| crystal | case | functional | result |
|---|---|---|---|
| HfCp(NMe2)3 adsorbed on bare Al(111) | coverage 0.91 per nm², intact | vdW-DF2 | minimum N-Al distance between adsorbate N and surface Al 2.18 Å |
| N(ads) as an atomic adsorbate on Al-terminated NiAl(100) | - | rev-vdW-DF2 | nearest surface Al distance from adsorbate N 2.01 Å; nearest surface Ni distance from adsorbate N 2.19 Å |